With r2SCAN, we obtain for the (21-1) facet of Sc2NiCu (space group P21/m, monoclinic) (non-spin-polarized) a surface energy of 1.45 J/m². With r2SCAN, we obtain for the (110) surface of Zr3MnRuAlO (space group F-43m) a surface energy of 1.96 J/m². Calculations on the (110) facet of germanium disulfide (space group Ibam, orthorhombic) with r2SCAN yield a surface energy of 0.03 J/m². Calculations on the (2-1-13) facet of Mg3NiAlMo6N12 (space group P312, trigonal) with r2SCAN yield a surface energy of 2.42 J/m². With r2SCAN, we obtain for the (111) facet of Fe3Ni24AlSi4 (space group Pm-3m, cubic) a surface energy of 2.11 J/m². With r2SCAN+U+rVV10, we obtain for the (01-11) facet of Cs4MnCl6 (space group R-3c, rhombohedral) a surface energy of 0.30 J/m². With r2SCAN, we obtain for the (110) facet of CeAgSe2 (space group I41md, tetragonal) (remark: perhaps lowered by a distortion) a surface energy of 0.51 J/m². Calculations on the (01-13) facet of Be4As2S (space group P3m1, trigonal) with r2SCAN+rVV10 yield a surface energy of 0.74 J/m².